Computed values

## Cu2MgSnSe4 (I-4), (110) surface, ending in Se over CuMg, from the bulk band edges
DFT-HSE06 results
valence band maximum below the vacuum level: 6.19 eV

## BaYAgSe2S (011) (#63), Ag termination above Se, from the bulk band edges
DFT-HSE06 results
valence band maximum below the vacuum level: 5.70 eV

## Sr4Bi2O (101) (#139), SrO termination above Sr, from the bulk band edges
r2SCAN+rVV10 results
valence band maximum below the vacuum level: 2.26 eV

## BaMnP2O7 (001) (#14), O termination above Ba, from the bulk band edges
DFT-HSE06 results
valence band maximum below the vacuum level: 6.34 eV

## monoclinic CuF2 (P21/c), (11-1) surface, ending in F over F and 2 Cu, from the bulk band edges
DFT-HSE06 results
valence band maximum below the vacuum level: 9.08 eV

## Fe2BP3O12 (10-11) (#176), O (out of FePO2) termination above O, FePO (out of FePO2) and O, from the bulk band edges
DFT-HSE06 results
valence band maximum below the vacuum level: 8.70 eV

## CsGaTe2 (110) (#15), 2 Te termination above Ga, from the bulk band edges
r2SCAN+rVV10 results
valence band maximum below the vacuum level: 4.68 eV

## AgInAl4Te8 (100) (#5), Te (out of AlTe2) termination above AlTe (out of AlTe2) and Te, from the bulk band edges
DFT-HSE06 results
valence band maximum below the vacuum level: 5.77 eV

## Zr2(PO4)2(SeO4) (#9), (001) surface plane, O termination above Zr, from the bulk band edges
DFT-HSE06 results
valence band maximum below the vacuum level: 9.10 eV

## GeSiS4 (110) (#82), Ge termination above S, from the bulk band edges
DFT-r2SCAN results
valence band maximum below the vacuum level: 6.16 eV

## Y2ZnS4 (Pnma), (100) surface, ending in Y over 2 S, from the bulk band edges
DFT-r2SCAN results
valence band maximum below the vacuum level: 6.68 eV

## α-CaSiO3 (010) (#15), 2 O termination above 2 Si, 4 O, 4 Ca, 4 O, 2 Si, 2 O and Ca4Si2O10, from the bulk band edges
DFT-r2SCAN results
valence band maximum below the vacuum level: 6.61 eV